DFT results

Mn₂Rh₃Ge [P6₃/mmc] was studied in HSE06 (remark: not the ground state), where its net spin moment equals 1.51 μB per atom. Within r2SCAN, Fe₂CrCSn [P4/mmm] is found to have a net spin moment of 1.28 μB per atom. Within PBEsol, H₄FeO₂Br₂ [C2/m] is found to have a net spin moment of 0.44 μB per atom. hcp Ni [P63/mmc] (-3% biaxial strain in the (10-10) plane) was studied in PBEsol, where its net spin moment equals 0.59 μB per atom. In experiments on unstrained Ni (Fm-3m), the saturation moment per atom is 0.6 μB (bulk value). Fe₂Ni₉As [P4/mmm] was studied in r2SCAN, where its net spin moment equals 0.98 μB per atom. Within rVV10, Re₂Sn₂S₇Se [P3m1] is found to have a net spin moment of 0.14 μB per atom. MnCO3 [P2/c] (spins up-up-down) was studied in SCAN+rVV10, where its net spin moment equals 0.33 μB per atom. Rb₃RhO₄ [I4/mmm] (using the Cs₃RhO₄ cell parameters) was studied in AM05, where its net spin moment equals 0.25 μB per atom. Co₃Ni₄ [C2/m] was studied in r2SCAN, where its net spin moment equals 1.20 μB per atom. Within HSE06, TiMnTe4 [C2/m] (+1.6% biaxial strain in the (100) plane) is found to have a net spin moment of 0.55 μB per atom. 2H-VS₂ [P6₃/mmc] was studied in LDA, where its net spin moment equals 0.01 μB per atom. Within PBEsol, Y₂Mo₂O₇ [Fd3̄m] (+1% biaxial strain parallel to (001)) is found to have a net spin moment of 0.36 μB per atom. Within SCAN, RbMnS₂ [I4̄m2] (remark: not the ground state) is found to have a net spin moment of 1.00 μB per atom. Within PBEsol, Pd2PtCo5 [Cmmm] is found to have a net spin moment of 1.23 μB per atom. Within SCAN+rVV10, ScAgCu2F8 [I-4] (+1.2% biaxial strain in the (001) plane) is found to have a net spin moment of 0.17 μB per atom. Within mBJ, K₂MnGeF₆ [R3̄] is found to have a net spin moment of 0.50 μB per atom. Fe₂Si [P3̄m1] (+1% biaxial strain parallel to (0001)) was studied in LDA, where its net spin moment equals 0.64 μB per atom. BaCaMnO₄ [Fmm2] was studied in mBJ, where its net spin moment equals 0.00 μB per atom. Within OFR2, BaVNiP₂ [I4̄m2] (-1% biaxial strain parallel to (001)) is found to have a net spin moment of 0.21 μB per atom. Within PBEsol, Ta₄CoW₅ [P4/mmm] (using the Ta₄NbW₅ cell parameters) is found to have a net spin moment of 0.17 μB per atom. Within r2SCAN, ordered Mn₃Si₁.₅Ge₀.₅ [R3m] is found to have a net spin moment of 1.09 μB per atom. Within PBEsol+SOC, C4H14Cl2CoN2O6 [P21/c] is found to have a net spin moment of 0.10 μB per atom. Within PBEsol, CmPt₂ [Fd3̄m] (at p = 6 GPa) is found to have a net spin moment of 2.31 μB per atom. Within HSE06, KMoOsO₆ [P312] (using the KCrOsO₆ cell parameters) is found to have a net spin moment of 0.33 μB per atom.